Calculated properties

a calculation of effective masses (r²SCAN on HSE06's structure, without spin-orbit coupling) predicts that thenardite-type cadmium orthosilicate has a smallest principal effective mass of holes of 3.19 mₑ, a hole effective mass in the heaviest direction of 4.45 mₑ, a separation ΔE between the top valence band and the next lower band at the hole band edge of 0.11 eV, a minimum energy separation to the next conduction band for states near the CBM of 3.61 eV and a minimum splitting between the top two valence bands near the VBM of 0.00 eV.